DFT results

| crystal | case | theory | remark | result |
|---|---|---|---|---|
| gaseous CCl2Br | name: bromodichloromethyl radical | CCSD(T)//ωB97X-D3(BJ) | - | adiabatic ionization potential 7.98 eV |
| decomposition of the PH adsorbate to H and P adatoms on mixed Al/Ir-terminated IrAl(110) | - | rev-vdW-DF2 | the saddle is mainly another motion than the bond's breaking | r(P···H) of the scissile bond in the transition structure 1.46 Å; rigid-slab imaginary frequency at the first-order saddle point, given as a positive number 439 cm-1; q_Bader(ads) at the TS -0.42 e; ΔZPE‡ (forward) -0.04 eV |
| loss of one H atom from adsorbed CHCCH to the Mo(111) surface, leaving CHCC* and H* | - | optB88-vdW//rev-vdW-DF2 | the same calculation in rev-vdW-DF2 missed its lab check | reaction barrier measured from the adsorbed reactant 0.73 eV |
| m-hafnium oxide | As incorporated on the O sublattice, on the O site with 3 Hf neighbours at a mean 2.08 Å, net spin 1 μB at charge 0 and 0 μB at charge -1 | DD-r2SCAN | one charge is never the lowest (negative U); the host also self-traps holes; such values missed their lab check | vertical emission energy for radiative capture of a hole by the defect in charge state -1 3.00 eV; vertical excitation energy from the VBM to the defect level, initial charge state 0 4.92 eV |
| Ru (0001), bare | reaction SiMe2(nBu)(NMe2) → SiMe2(nBu)* + NMe2* (SiMe2(nBu)(NMe2) = butyl(dimethylamino)dimethylsilane), 1.01 nm² cell | rev-vdW-DF2//r2SCAN+rVV10 | not checked against measurements | reaction energy to the adsorbed products relative to the separated reactants (annealed surface) -1.93 eV |
| α-cristobalite SiO2(101) with 4.9 single silanols per nm² | reaction Si-O-H* + HfCl4 → Si-O-HfCl3* + HCl (next cycle's ligand exchange; following O-H* + SiCl4 → O-SiCl3* + HCl and then O-SiCl3* + H2O → O-SiCl2(OH)* + HCl and then O-SiCl2(OH)* + H2O → O-SiCl(OH)2* + HCl and then O-SiCl(OH)2* + H2O → O-Si(OH)3* + HCl; the grafted Si is bonded to one O of the surface), 1.63 nm² cell | HSE06-D3(BJ)//r2SCAN+rVV10 | not checked against measurements | adsorption energy prior to reaction, negative for binding -1.53 eV; energy of reaction between isolated reactants and isolated products -0.64 eV; reaction energy to the adsorbed product state, referenced to the separated reactants, before desorption -0.94 eV; energy needed to release the adsorbed product into the gas phase 0.30 eV |
| the aqueous cleavage of the Si-C bond of SiF3-CH3 (a cluster model of a low-k organosilicate) by HF | no further explicit waters, etchant at 1 mol/L, direct path with no adduct | ωB97M-V/C-PCM//B3LYP-D4 | this method missed its lab check | activation free energy at 25 °C (largest rise from the reactants or any earlier minimum) 177.4 kJ/mol; log10 of the per-bond transition state theory rate in s⁻¹ at 25 °C in 1 M etchant -18.3 |
| OH/H-terminated Si(100)-(2×1) (one of each per dimer, all OH on the same side of the dimer row) | reaction O-H* + HfCl4 → O-HfCl3* + HCl, 1.18 nm² cell | r2SCAN+rVV10 | this method missed its lab check on barriers | barrier height measured from the adsorbed state 0.68 eV; ΔETS (vs. separated reactants) -0.57 eV |